{"compound": "Ge₂MoF₈", "space_group": "P1̄", "method": "r2SCAN+U+rVV10", "C44 [GPa]": 24.1, "C55 [GPa]": 11.9, "C66 [GPa]": 9.4, "C14 [GPa]": -1.1, "C15 [GPa]": 4.3, "C16 [GPa]": -0.1}
{"compound": "Ag6AuZn2", "space_group": "C2/m", "method": "DFT-r2SCAN", "C11 [GPa]": 135, "C12 [GPa]": 93.3, "C13 [GPa]": 85.1, "C22 [GPa]": 148, "C23 [GPa]": 97.7, "C33 [GPa]": 126}
{"compound": "scheelite-type ScVO₄", "space_group": "I4₁/a", "method": "DFT-r2SCAN", "C16 [GPa]": 34.2}
{"compound": "LiH₂PO₃", "space_group": "Pna2₁", "method": "DFT-r2SCAN", "C11 [GPa]": 71.1, "C12 [GPa]": 18.5, "C13 [GPa]": 18.0, "C22 [GPa]": 41.2, "C23 [GPa]": 22.4, "C33 [GPa]": 50.7}